Simulation summary

zirconium substituting for aluminum at the 180-degree domain wall on (10-10) in wurtzite AlN, the zigzag inversion boundary IDB*, charge +1, one defect per 93 Å² of wall; r²SCAN+rVV10; shortest bond of Zr (at its best place at the wall) 2.03 Å; Bader charge of Zr (at its best place at the wall) 2.32 e; shortest bond of Zr (in its preferred domain) 2.03 Å; Bader charge of Zr (in its preferred domain) 2.30 e
Zr in place of Hf at the 180° domain wall on (010) in polar orthorhombic (Pca21) Hf0.5Zr0.5O2, with the tetragonal pattern reversed and the polar layers in register, which is locally Pbca, cations ordered in planes that alternate along c, at +1% biaxial strain across the polar axis, charge 0, defect at (0, 0, 0) of the non-polar parent's cell, one defect per 53 Å² of wall; r²SCAN+rVV10; shortest bond of Zr (at its best place at the wall) 2.06 Å; Bader charge of Zr (at its best place at the wall) 2.69 e; shortest bond of Zr (in its preferred domain) 2.05 Å; Bader charge of Zr (in its preferred domain) 2.69 e